Computed values

r2SCAN+rVV10 run on wurtzite GaN co-doped with Ca (16.7% of cation sites) and Ti (16.7% of cation sites), (0001) layer biaxially strained by +2%, one Ga32Ca8Ti8N48 quasirandom cell, no configurational averaging finished: effective coordination number of Ga = 3.9, mean bond length around Ga = 1.970 Å, effective coordination number of Ca = 4.1, mean bond length around Ca = 2.305 Å, effective coordination number of Ti = 3.8, mean bond length around Ti = 1.938 Å